Simulation summary

r2SCANh run on Mg16O15N (Im-3m) finished: computed largest energy gap near the Fermi level = 5.149 eV, computed gap between the highest occupied and lowest unoccupied levels = 0.000 eV, max. atomic spin moment m_s = 0.500 Bohr magnetons
r2SCAN+rVV10 run on GeCrTe3 (R-3) finished: computed E_g = 0.22 eV; vs experiment: band gap 0.6 eV (indirect, approximate)
GGA-PBE run on SiSeS (I212121) finished: average distance between Se and its 2 nearest neighbours = 2.302 Å
GGA-PBE run on (10-10) PtAu surface (R-3m), 4.1 Å thick film finished: nearest-neighbor distance averaged over all atoms = 2.705 Å, z_max − z_min of the slab's atomic positions = 5.024 Å, shortest interatomic distance d_min = 2.655 Å
GGA-PBEsol run on LuYOsAg (F-43m), (110) surface, 7.2 Å film finished: work function Φ = 3.72 eV
GGA-PBE run on Zr6CN3 (R3), neutral N vacancy (site 2 of 3), 30-atom cell finished: average DOS within approximately ±0.4 eV of the Fermi level = 0.613 states/eV per atom
GGA-PBE run on TaNbAl6 (C2/m), neutral Al vacancy (next to 8 Al, 1 Nb and 3 Ta), 24-atom cell, from the pure elements (remark: doubtful: it includes the strain energy of another functional's geometry) finished: E_f = 2.61 eV
WC run on Ti4Si3Ge (Fmmm), Sb_Ge defect, substituted fraction x = 1/4 finished: average DOS within approximately ±0.4 eV of the Fermi level = 0.663 states/eV per atom
WC run on MoGeSi (I4mm), (110) surface, 9.3 Å film finished: work function Φ = 4.33 eV
HSE06@PBE run on (11-20) Li2GeWO6 surface (R-3), 10.1 Å thick film finished: computed minimum vertical band gap = 3.983 eV
MACE-MPA-0 (machine-learned potential) run on RuFeCoSi (F-43m), (110) surface, 6.0 Å film finished: surface formation energy = 2.03 J/m²
AM05 run on (110) RbNaHI surface (P4mm), 9.2 Å thick film finished: computed E_g = 3.38 eV